Calculated properties

1. Si2H4O2SSe in Pc, under an applied pressure of 1 GPa: optB88-vdW (remark: doubtful: the k-points may have missed a band edge, or a crossing of bands) electron effective mass m* 0.93 m₀